Simulation summary

the aqueous Si-N bond scission in Si(OSiH$_3$)$_3$-NHSiH$_3$, a silicon oxynitride cluster, by HF in the presence of HCl (3 more waters included explicitly, 1 mol dm⁻³ etchant with its components already associated, proceeds associatively) was studied in PBE0-D3(BJ)/SMD//B3LYP-D4 (remark: this method missed its lab check; the change with temperature is unreliable; ωB97M-V's Si-N barriers are far below those from measured etch rates), where its log₁₀(k$_{TST}$/s⁻¹) per bond (80 °C, [preassociated etchant] = 1 M) equals 4.8.
Within ωB97M-V/C-PCM//B3LYP-D4, Si cluster model SiH(SiH$_3$)$_2$-H undergoing Si-H oxidation by H$_2$O$_2$ in water (reactants plus 2 explicit H2O, etchant conc. 1 M, multistep oxidative route) (remark: this method missed its lab check; the change with temperature is unreliable) is found to have a log10 of the Eyring rate constant per bond (s⁻¹) at 80 °C and 1 M etchant of -9.9.
Within ωB97M-V/C-PCM//B3LYP-D4, HF-induced splitting of GeH(OH)$_2$-SiH$_3$ (SiGe model cluster) at its Ge–Si bond with H$_3$O⁺ as co-reactant under aqueous conditions (3 more waters included explicitly, 1 mol dm⁻³ etchant with its components already associated, proceeds associatively) (remark: this method missed its lab check; the change with temperature is unreliable; ωB97M-V's barriers for Ge and SiGe are far above those from measured etch rates) is found to have a log₁₀(k$_{TST}$/s⁻¹) per bond (80 °C, [preassociated etchant] = 1 M) of -16.6.
Within LC-ωPBE-D3(BJ)/SMD//B3LYP-D4, the aqueous cleavage of the Ga-O bond of GaCl2(H2O)-OGa(OH)2(H2O) (a cluster model of Ga2O3) by H2O2 (keeping its O-O bond) (3 further explicit waters, etchant at 1 mol/L, a path on which the metal first binds the new group) (remark: this method missed its lab check; the change with temperature is unreliable; the metal has fewer neighbors than in many solids, so may react far more easily than its film; the metal may hold too few waters; ωB97M-V's barriers on metals are below measured ones; forms with a further bridge, which can be much lower, were left out) is found to have a log10 of the Eyring rate constant per bond (s⁻¹) at 80 °C and 1 M etchant of 4.8.
the aqueous cleavage of the Ge-Ge bond of GeH3-GeH3 (a cluster model of germanium) by OH⁻ with N(CH3)4⁺ (3 further explicit waters, etchant at 1 mol/L, its parts already together, direct path with no adduct) was studied in PBE0-D3(BJ)/SMD//B3LYP-D4 (remark: this method missed its lab check; the change with temperature is unreliable; a structure keeps a stray imaginary mode; ωB97M-V's barriers for Ge and SiGe are far above those from measured etch rates), where its log₁₀(k$_{TST}$/s⁻¹) per bond (80 °C, [preassociated etchant] = 1 M) equals -2.7.
Within ωB97M-V/C-PCM//B3LYP-D4, the oxidation of the Ge–Ge bond in the germanium cluster model Ge(GeH$_3$)$_2$(OH)–GeH$_3$ by peracetic acid in aqueous solution (extra explicit H2O: 3, etchant: 1 mol/L, mechanism: one-step oxidation) (remark: this method missed its lab check; the change with temperature is unreliable; ωB97M-V's barriers for Ge and SiGe are far above those from measured etch rates) is found to have a log10 of the Eyring rate constant per bond (s⁻¹) at 80 °C and 1 M etchant of -7.0.
Si-O hydrolysis of Si(OH)$_3$-OZr(OH)$_3$ (Zr silicate cluster) aided by H$_3$PO$_4$(aq) (3 additional explicit water molecules, 1 M etchant, associative mechanism) was studied in LC-ωPBE-D3(BJ)/SMD//B3LYP-D4 (remark: this method missed its lab check; the change with temperature is unreliable; the metal has fewer neighbors than in many solids, so may react far more easily than its film; the metal may hold too few waters; forms with a further bridge, which can be much lower, were left out), where its log10 of the Eyring rate constant per bond (s⁻¹) at 80 °C and 1 M etchant equals 0.7 and its log10 of the Eyring rate constant per bond (s⁻¹) at 160 °C and 1 M etchant equals 2.8.
Within PBE0-D3(BJ)/SMD//B3LYP-D4, the aqueous oxidation of the Ge-Si bond of GeH3-SiH3 (a cluster model of SiGe) by H2SO5 (3 further explicit waters, etchant at 1 mol/L, its parts already together, one-step oxidation) (remark: this method missed its lab check; the change with temperature is unreliable; ωB97M-V's barriers for Ge and SiGe are far above those from measured etch rates) is found to have a log₁₀(k$_{TST}$/s⁻¹) per bond (80 °C, [preassociated etchant] = 1 M) of -5.5 and a log₁₀(k$_{TST}$/s⁻¹) per bond (130 °C, [preassociated etchant] = 1 M) of -4.3.